Mg4RhAu (P4/mmm), on the lattice of Mg4RhCu
functional: r2SCAN+SOC
DOS within ~0.2 eV of E_F: 0.241 states/eV per atom

MgPtCu4 (F-43m, cubic)
functional: r²SCAN
DOS within ~0.2 eV of E_F: 0.344 states/eV per atom
unscreened plasma energy averaged over polarisation directions: 5.698 eV
ρ × λ (directional average): 10.77 10⁻¹⁶ Ω m²

CoGe2 (Fm-3m, cubic), with the lattice vectors of CoSi2
functional: SCAN
DOS within ~0.2 eV of E_F: 0.361 states/eV per atom
mean Fermi speed: 7.648 10⁵ m/s
largest local spin magnetic moment μ_spin: 0.000 μB

LaCuAl2Ga (I4mm, tetragonal), (001) biaxial strain, ε = -3%
functional: LDA
DOS within ~0.2 eV of E_F: 0.241 states/eV per atom
strain energy: 14.90 meV/atom
average in-plane stress (σ_xx + σ_yy)/2 (tensile > 0): -4.335 GPa

VRh (Cmmm, orthorhombic)
functional: HISS
DOS within ~0.2 eV of E_F: 0.172 states/eV per atom
mean Fermi speed: 4.055 10⁵ m/s

MgRh2PdB (P4/mmm, tetragonal)
functional: r²SCAN
DOS within ~0.2 eV of E_F: 0.838 states/eV per atom
unscreened plasma energy averaged over polarisation directions: 3.908 eV
Drude plasma frequency for light polarized in the basal plane: 3.991 eV
intraband plasma frequency ω_p (E ∥ c): 3.737 eV
ρ × λ (directional average): 10.50 10⁻¹⁶ Ω m²
in-plane ρλ product: 9.696 10⁻¹⁶ Ω m²

gamma-TiCu (P4/nmm), -1.2% biaxial strain in the (100) plane
functional: optB88-vdW
DOS within ~0.2 eV of E_F: 0.616 states/eV per atom
mean Fermi speed: 3.849 10⁵ m/s
strain energy: 2.344 meV/atom
average in-plane stress (σ_xx + σ_yy)/2 (tensile > 0): -2.097 GPa

WSiC2 (R3m, rhombohedral)
functional: r²SCAN
DOS within ~0.2 eV of E_F: 0.382 states/eV per atom
mean Fermi speed: 3.507 10⁵ m/s
unscreened plasma energy averaged over polarisation directions: 3.546 eV
Drude plasma frequency for light polarized in the basal plane: 3.909 eV
intraband plasma frequency ω_p (E ∥ c): 2.674 eV
ρ × λ (directional average): 16.19 10⁻¹⁶ Ω m²

Ba3SrN4Br2 (P1, triclinic), with the lattice vectors of Ba3SrN4I2
functional: r²SCAN
DOS within ~0.2 eV of E_F: 0.484 states/eV per atom

Sc2SbTe (P-6m2)
functional: optPBE-vdW
DOS within ~0.2 eV of E_F: 0.515 states/eV per atom
mean Fermi speed: 4.023 10⁵ m/s

TiNb2Mn3 (P4/mmm)
functional: r²SCAN
DOS within ~0.2 eV of E_F: 0.526 states/eV per atom
spin polarisation of the electronic states near the Fermi level: -47.35 %
largest local spin magnetic moment μ_spin: 0.515 μB

tetragonal YC2 (I4/mmm, tetragonal)
functional: HSE06
DOS within ~0.2 eV of E_F: 0.217 states/eV per atom
mean Fermi speed: 10.67 10⁵ m/s